DFT results

At the r2SCAN level, Ra2LuPaO6 (space group Fm-3m) shows a NN Pa–O separation of 2.18 Å, a NN Lu–O separation of 2.21 Å and a NN Ra–O separation of 3.11 Å. According to r2SCAN, BaGaAl (space group Cm) has a NN Ga–Al separation of 2.62 Å, a NN Ba–Ga separation of 3.45 Å and a NN Ba–Al separation of 3.48 Å. At the r2SCAN level, Rb3TaH8 (space group C2/c) shows a NN Ta–H separation of 1.83 Å and a NN Rb–H separation of 2.77 Å. At the r2SCAN level, the Y-Pd-Ag compound Y3Pd7Ag2 (space group R-3m) shows a closest Pd–Pd contact distance of 2.66 Å, a NN Pd–Ag separation of 2.76 Å, a NN Y–Pd separation of 3.04 Å and a NN Y–Ag separation of 3.12 Å. At the r2SCAN level, YCoIn4 (space group Cmcm) shows a NN Co–In separation of 2.57 Å, a closest In–In contact distance of 2.94 Å and a NN Y–In separation of 3.23 Å. At the r2SCAN level, the Ta-W-Mo compound Ta2W3Mo2 (space group R-3m) shows a NN W–Mo separation of 2.73 Å and a NN Ta–Mo separation of 2.74 Å. At the r2SCAN+rVV10 level, NaYIn2Br6 (sodium yttrium indium bromide) (space group R3) shows a NN Y–Br separation of 2.77 Å, a NN Na–Br separation of 2.86 Å and a NN In–Br separation of 3.30 Å. At the r2SCAN level, the V-Al compound V4Al41 (space group F-43m) shows a NN V–Al separation of 2.54 Å and a closest Al–Al contact distance of 2.66 Å. At the r2SCAN+U+rVV10 level, C10H22MnN4O16P4 (space group P-1) shows a NN Mn–O separation of 2.12 Å. At the r2SCAN+rVV10 level, C2H8NO6P (space group P2_1/c) shows a NN H–O separation of 1.01 Å, a NN H–N separation of 1.03 Å, a NN C–H separation of 1.09 Å, a NN C–O separation of 1.22 Å and a NN P–O separation of 1.51 Å. At the r2SCAN level, the Ba-In-Al compound Ba6InAl (space group I4/mmm) shows a NN Ba–Al separation of 3.61 Å, a NN Ba–In separation of 3.61 Å and a closest Ba–Ba contact distance of 3.91 Å. According to r2SCAN, K2TeOF4 (space group Cmcm) has a NN Te–O separation of 1.79 Å, a NN Te–F separation of 2.08 Å and a NN K–F separation of 2.58 Å.